Calculated properties

* protonolysis reaction SiHCl3(g) + (CH3)2NNH2(g) → SiCl3NHN(CH3)2(g) + H2(g): ωB97X-D3(BJ) ΔS of reaction at 1 bar and 298 K -52.3 J/(mol K), zero-point energy difference (products minus reactants) -22.6 kJ mol⁻¹
* gas-phase ligand exchange Si(CH3)3(N(CH3)2) + Al(CH3)3 → Si(CH3)4 + Al(N(CH3)2)(CH3)2: ωB97X-D3(BJ) ΔS of reaction at 1 bar and 298 K -29.8 J/(mol K), zero-point energy difference (products minus reactants) 4.8 kJ mol⁻¹
* vapor-phase ligand-transfer reaction Ir(acac)(CO)2 + SiCl4 → IrCl(CO)2 + SiCl3OC(CH3)(CHC(CH3)(O)), acac: acetylacetonate: ωB97X-D3(BJ) ΔS of reaction at 1 bar and 298 K 39.4 J/(mol K), zero-point energy difference (products minus reactants) -1.5 kJ mol⁻¹
* gas-phase oxidative addition Ru(Me-amd)2(CO) + HCl → RuH(Me-amd)2Cl(CO), Me-amd: N,N'-dimethylacetamidinate: ωB97X-D3(BJ) (remark: a species has a lower, rearranged form) ΔS of reaction at 1 bar and 298 K -185.3 J/(mol K), zero-point energy difference (products minus reactants) 16.1 kJ mol⁻¹
* the gas-phase ligand exchange TaF5 + AlCl3 → TaClF4 + AlCl2F: ωB97X-D3(BJ) ΔS of reaction at 1 bar and 298 K 16.4 J/(mol K), zero-point energy difference (products minus reactants) 0.2 kJ mol⁻¹
* gas-phase reaction Si(CH3)3(OCH3) + Si(OH)2(OSiH3)2 → Si(CH3)3(OSi(OH)(OSiH3)2) + CH3OH, second reactant: a molecular model of a geminal silanol; surface modeled: silica: ωB97X-D3(BJ) ΔS of reaction at 1 bar and 298 K -17.5 J/(mol K), zero-point energy difference (products minus reactants) 0.6 kJ mol⁻¹
* gas-phase reaction MoOF4 + SiF(OSiH3)3 → Mo(OSi(OSiH3)3)F5, second reactant: a molecular model of a fluoride; surface modeled: silica: ωB97X-D3(BJ) ΔS of reaction at 1 bar and 298 K -168.4 J/(mol K), zero-point energy difference (products minus reactants) 3.8 kJ mol⁻¹
* metathesis reaction CuCl + Si2H6 → CuH + SiH3SiH2Cl in the gas phase: ωB97X-D3(BJ) ΔS of reaction at 1 bar and 298 K 6.5 J/(mol K), zero-point energy difference (products minus reactants) -5.6 kJ mol⁻¹
* reaction MoOCl4(g) + SiH3N(CH3)2(g) → MoO(N(CH3)2)Cl3(g) + SiH3Cl(g): ωB97X-D3(BJ) ΔS of reaction at 1 bar and 298 K -1.2 J/(mol K), zero-point energy difference (products minus reactants) -0.1 kJ mol⁻¹
* insertion reaction TaF5 + SiF2 → Ta(SiF3)F4 in the gas phase: ωB97X-D3(BJ) ΔS of reaction at 1 bar and 298 K -150.6 J/(mol K), zero-point energy difference (products minus reactants) 7.9 kJ mol⁻¹
* protonolysis reaction TaCl5(g) + N2H4(g) → Ta(NH2NH)Cl4(g) + HCl(g): ωB97X-D3(BJ) ΔS of reaction at 1 bar and 298 K -22.1 J/(mol K), zero-point energy difference (products minus reactants) -9.1 kJ mol⁻¹
* gas-phase reaction MoOCl4 + cyclo[CH2SiH2CH2SiH2] → MoO(CH2SiH2CH2SiH2Cl)Cl3, second reactant: a molecular model of a carbosilane ring of two Si; surface modeled: a low-k organosilicate: ωB97X-D3(BJ) ΔS of reaction at 1 bar and 298 K -156.2 J/(mol K), zero-point energy difference (products minus reactants) 8.8 kJ mol⁻¹
* the gas-phase reaction HfCl4 + SiH3NHSiH3 → Hf(N(SiH3)2)Cl3 + HCl, second reactant: a molecular model of an imide bridge; surface modeled: silicon nitride: ωB97X-D3(BJ) ΔS of reaction at 1 bar and 298 K -27.1 J/(mol K), zero-point energy difference (products minus reactants) -9.1 kJ mol⁻¹
* gas-phase reaction Hf(CH3)2Cp2 + C6H5OH → Hf(OC6H5)(CH3)2Cp + CpH, second reactant: a molecular model of a phenolic hydroxyl; surface modeled: an oxidised carbon mask, or a resist: ωB97X-D3(BJ) ΔS of reaction at 1 bar and 298 K 28.0 J/(mol K), zero-point energy difference (products minus reactants) -10.8 kJ mol⁻¹
* gas-phase abstraction pathway from RhCl3 + H to RhCl2 + HCl: ωB97X-D3(BJ) (remark: a ground state's spin is unsure) ΔS of reaction at 1 bar and 298 K 29.6 J/(mol K), zero-point energy difference (products minus reactants) 13.8 kJ mol⁻¹
* gas-phase reaction SiCl(CH3)3 + HOSiH2OSiH2OH → Si(CH3)3(OSiH2OSiH2OH) + HCl, second reactant: a molecular model of a pair of neighbouring silanols; surface modeled: silica: ωB97X-D3(BJ) ΔS of reaction at 1 bar and 298 K -33.1 J/(mol K), zero-point energy difference (products minus reactants) -8.4 kJ mol⁻¹